Rb2SnTe2 (rubidium tin telluride) (Cmc21)
functional: r²SCAN+rVV10
ΔEf: -0.88 eV per atom

CaTiRh intermetallic (P4/nmm)
functional: r²SCAN
ΔEf: -0.51 eV per atom